Calculated properties

P at the Σ7 (321)[-111] symmetric tilt grain boundary in fcc Rh, substituting for Rh 1.4 Å from the boundary plane, one solute atom per 0.81 nm² / DFT-r2SCAN (remark: this method missed its lab check) / segregation energy from a substitutional site in bulk Rh (negative if bound) -0.81 eV